Computed values

| Crystal | Symmetry | Case | Functional | Remark | Result |
|---|---|---|---|---|---|
| HfZr3CN3 | Pm-3m | - | r2SCAN | - | G 175 GPa; E-modulus 429 GPa |
| Co4Al5Si | C2/m | - | r2SCAN | - | calculated bandgap 0.0 eV |
| CdBeTe2 | Pna2_1 | carriers: holes | HSE06 with spin-orbit coupling where it matters, at 300 K | - | m*_DOS,h (HSE06) 0.47 m0 |
| UReB4 | P-6m2 | - | r2SCAN | - | density 12.46 g/cm3; energy above the convex hull of competing phases 421 meV atom⁻¹; atomisation energy per atom 6.45 eV/atom; DOS at the Fermi level 0.47 per eV per atom |
| Al4SiC4 | I-42m | - | HSE06 with spin-orbit coupling | - | minimum direct gap minus fundamental gap from HSE06 with spin-orbit coupling 0.23 eV; HSE06 energy gap without minus with spin-orbit interaction 0.00 eV |
| (041) Cr3B2 surface | Cmmm | - | r2SCAN | - | surface energy 2.7 J/m² |
| Hf3Os2Hg2 | I4/mmm | - | r2SCAN | - | magnetic moment 0.0 μ_B/atom |
| V9S16 | C2/m | - | r2SCAN | - | ΔH_f -1.1 eV/atom |
| (101) Rb3Sc8S12 surface | C2/m | - | r2SCAN+rVV10 | - | surface energy 0.6 J/m² |
| Ba2Ru3O10 | C2/m | - | r2SCAN | - | calculated bandgap 0.0 eV |
| Ho2CrO6 | C2/c | - | HSE06 | 4f levels left out | calculated bandgap 3.0 eV |
| CuZnAl2GeSi2BN8 | Pc | - | HSE06 | - | ΔH_f -0.9 eV/atom |
| BaTi6O12 | I4/m | (100) surface | r2SCAN+U | - | surface energy 0.8 J/m² |
| Ca7Ag24BeF48 | Cm | (010) surface | r2SCAN | - | surface energy 0.4 J/m² |
| Pt2Ga2Al | P-3m1 | - | r2SCAN | - | ΔH_f -0.8 eV/atom |
| CuCrO4 | Imma | - | r2SCAN+U+rVV10 | - | compression modulus 71 GPa |